| compound | case | functional | remark | oxygen-17 quadrupolar coupling C_Q [MHz] | electric field gradient asymmetry parameter |
|---|---|---|---|---|---|
| amorphous-phase InGaZnO4 | O atom (bonded to 1 In and 2 Ga; 2.83 Å from the defect) at an O vacancy (charge 0; the missing O was bonded to 3 In and 1 Ga; nearest metals In at 1.5 Å, In at 2.1 Å, Ga at 2.5 Å, In at 2.8 Å and Ga at 3.5 Å) | r2SCAN | such values missed their lab check; a learned potential made the glass | 5.18 | 0.31 |